* gamma′-Pt$_3$Al, (110) biaxial strain, ε = +1.6%: r2SCAN meta-GGA theoretical density 16.93 g/cm^3, mean NN distance 2.717 Å, shortest Pt–X distance (X in the first shell) 2.717 Å, longest Pt bond length in the first coordination shell 2.795 Å, out-of-plane strain ε$_⊥$ for the (110) orientation -1.253 % [measured: unstrained Pt3Al (phase not stated): density 17.453 g/cm³ (X-ray)]